First-principles data

ordered ReS1.5Se0.5, sheet, on the lattice of W2S3Se by PBEsol (remark: doubtful: the cells may differ in a second way, such as a distortion that only some of them made, so their differences needn't come from the stated change) → E_vac − E_F 4.6 eV
CuC2N2Te2, sheet by PW91 (remark: doubtful) → E_vac − E_F 4.0 eV